r2SCAN predicts that KCoN (P21/c) has a ρ of 3.36 g/cc and a crystal binding energy relative to isolated atoms of 3.51 eV/atom.